DFT results

| formula | symmetry | system | theory | volume [Å^3/atom] |
|---|---|---|---|---|
| NaAuBr2 (sodium gold bromide) | #166 | pressure: 0.5 GPa | PET-OMat-S (machine-learned potential) | 25.7 |
| ordered In0.75Ga0.25P | #97 | pressure: 0.5 GPa | PBE | 20.4 |